Calculated properties

Si (Fd-3m), ordered alloy with N on 1 of 16 Si sites, neutral Si15N cell of symmetry R3m by r²SCAN (remark: good to about 1 Å³) -> volume change per N atom (from the pure host) -16.5 Å³